Computed values

α-quartz GeO2 in P3121, Ge-site B (BGe), charge +1, spin 1, about C1 symmetry, nucleus: O with 1 B at 1.48 Å and 1 Ge at 1.83 Å, 2.4 Å from the atom with the most spin by PBEsol on HSE06 geometries (remark: a lower, rearranged state exists) => ¹⁷O Fermi contact term -6.28 MHz, ¹⁷O anisotropic HFCC A_aniso (A∥ = A_iso + 2A_aniso) -33.5 MHz, nuclear quadrupole coupling constant of ¹⁷O 6.70 MHz, integrated spin magnetization in the atom's Voronoi volume 0.450 electrons
Si(111), with one H on each top Si atom, after replacing 2.6 H per nm² by Br, removal of one surface atom as SiBr2(g), 1.15 nm² cell by rev-vdW-DF2//r2SCAN+rVV10 (remark: not checked against measurements; an upper bound) => energy of removal at the most favourable site found, using surface ligands where any are needed 6.20 eV
second transition state in the aqueous cleavage of the Si-H bond of Si(OH)F2-H by water, 3 further explicit waters, in pure water, associative path; at this point: Si-H breaks and 3 H transfers by B3LYP-D4/C-PCM => interatomic distance r(Si-H) for the bond to the departing group 1.695 Å, modulus of the imaginary frequency ωi 704 cm^-1
clean (110) surface of RuAl, surface Ru atom (bonded to H, 6 Al and 4 Ru; level with the adsorbate-free surface's top heavy atom) beside intact adsorbed SiMe3(NMe2), surface coverage 1.00 nm⁻² by r2SCAN+rVV10 => Ru–H bond length 2.07 Å, length of the shortest ruthenium–aluminum bond 2.58 Å, maximum Ru–Al bond length 2.59 Å, lower end of the Ru–Ru bond-length range 2.98 Å, maximum bond distance r_max(Ru–Ru) 3.03 Å
wurtzite AlN, Al-site Tc (TcAl), lowest-energy configuration for each charge state by hybrid DFT (HSE06) (remark: not checked against measurements) => Ω_rel at q = 0 4.1 Å³, rate of change of formation energy with (001) in-plane biaxial tensile strain at charge 0 -159 meV/%, strain derivative of the defect formation energy under uniaxial tension along [100], charge state 0 -56 meV/%
iPrCpH adsorbed on bare Cu(111), coverage 1.14 per nm², intact by r2SCAN+rVV10 (remark: this method missed its lab check) => Ead (negative values indicate attraction to the surface) -1.14 eV
bare Ru(0001), C atom (in C14H17Ru; bonded to H, 2 C and Ru; one of 5 alike) of the adsorbed product of the step Ru(EtCp)2 → C14H17Ru* + H* (Ru(EtCp)2 dissociates at a C-H bond of an ethyl's CH3), coverage 0.99 per nm² by PBEsol ΔSCF on r2SCAN+rVV10 geometries (remark: not checked against measurements; the product may have lower forms; the hole is probably overscreened in this small cell; a charge-transfer final state, so the main line may lie higher) => C 1s BE shift from Ru(EtCp)2 vapor (reference atom: C bonded to H, 2 C and Ru, with heavy neighbors at 1.43, 1.43 and 2.18 Å), with the work function of the surface before adsorption added 0.63 eV
I in place of one Mo atom 4.6 Å below the Mo/Si-terminated tetragonal MoSi2(110) surface by RPBE on rescaled rev-vdW-DF2 geometries (remark: the same calculation in rev-vdW-DF2 missed its lab check on pure metals) => energy to replace one molybdenum atom with iodine, referred to gaseous HI less half a molecule of H2 and to solid molybdenum 8.43 eV
amorphous InGaZnO4 (cooled at 270 K/ps), O atom (neighbours Zn at 1.92 Å (which has 4 O), Zn at 1.97 Å (5 O), Zn at 2.07 Å (5 O), In at 2.13 Å (5 O); 2.47 Å from the defect) at interstitial H (charge 0; as H on metal; nearest metals Zn at 1.8 Å, Ga at 2.0 Å, Zn at 2.7 Å, In at 3.1 Å and Ga at 3.1 Å) by DFT (r2SCAN) (remark: a learned potential made the glass; the structure isn't a minimum in HSE06; this form is never the stable one in HSE06) => ¹⁷O isotropic hfcc -24.0 MHz, ¹⁷O hyperfine coupling Axx (smallest-magnitude principal value) -9.3 MHz, principal ¹⁷O hyperfine coupling constant of intermediate magnitude -9.6 MHz, principal value of A(¹⁷O) with the largest magnitude -53.0 MHz
CH3 adlayer on the Si/Ti-terminated Ti5Si3(0001) surface, supercell area of 1.44 nm² by RPBE//rev-vdW-DF2 (remark: not checked against measurements; the surface itself rearranges; at best metastable in rev-vdW-DF2; its magnetic state may differ from rev-vdW-DF2's) => mean energy of adsorption per adsorbed species at 11.1 nm⁻² (more negative = stronger binding, zero = unbound) -0.93 eV
(Sc, Ta) co-doped BaTiO3 perovskite (1 Sc and 1 Ta on Ti sites per 8 f.u.), most favorable arrangement found, cell and ions relaxed, space group Cm (No. 8), referred to pseudo-cubic axes a ≤ b ≤ c by PBEsol on r2SCAN+rVV10 geometries (remark: this method missed its lab check) => high-frequency dielectric constant along a 5.72, high-frequency dielectric constant along b 5.72, high-frequency relative permittivity parallel to the c axis 5.47
amorphous In-Ga-Zn-O (In:Ga:Zn = 3:2:1), O atom (bonded to 3 In and 1 Zn; 3.76 Å from the defect) at interstitial H (charge -1; as a hydroxyl; nearest metals Ga at 2.3 Å, Zn at 2.5 Å, Ga at 2.6 Å, In at 2.8 Å and In at 2.8 Å) by DFT (r2SCAN) (remark: not checked against measurements; a learned potential made the glass; metals trap two of the electrons, and in HSE06 such forms are almost never as stable as charge +1; includes a lasting rearrangement of the glass; without the cell's charged background, about 0.2 eV higher per unit of positive charge; with the core hole its sign may differ) => initial-state oxygen 1s core-electron binding energy minus its mean value in the film without defects 0.30 eV, O 1s binding energy shift in the initial-state approximation, relative to the same atom without the defect -0.11 eV
amorphous Ta2O5 with 4.7 OH per nm², reaction MoOCl4 → MoOCl3* + Cl* (with one of the surface's O pulled off it and onto the Mo), 1.27 nm² cell by r2SCAN+rVV10 (remark: one patch of a glass that a learned potential made; other bonds change too; the slab has a lower form) => final-state (FS) bond length of the new Mo–O bond 1.69 Å, final-state (FS) bond length of the new Cl–Ta bond 2.45 Å
wurtzite AlN with Be on 16.7% of the cation sites and Zr on 16.7% of the cation sites, stress-free, one quasi-random Al32Be8Zr8N48 cell by r2SCAN+rVV10 => c-axis longitudinal speed of sound under open-circuit conditions 9.07 km/s
cubic BN, B-site Hf (HfB), q = +1, defect density 1×10²⁰ cm⁻³, RTA at 300 K, without phonon-carrier scattering by PBEsol (partly with r2SCAN force constants) + T-matrix and Boltzmann transport (remark: the same calculation in r2SCAN missed its lab check on dopants that give free carriers; the defect's scattering is probably a little low; from a small supercell, whose images affect the defect strongly) => vibrational frequency below which modes carry 50% of the phonon heat flux 13 THz, phonon mean free path at 50% cumulative thermal conductivity 65 nm
OH/H-terminated GaN(10-10) (one OH per surface Ga, one H per surface N), etch step *Ga + *OH + HF(g) + HF(g) → *Ga-F + HF(g) + H2O(g) (HF turning OH into H2O, with a second HF as the proton's relay), cell area 0.99 nm² by r2SCAN+rVV10 (remark: the saddle covers only a later part of the step; so low a frequency is only rough) => lower limit of the transition-state imaginary vibrational frequency 73 cm^-1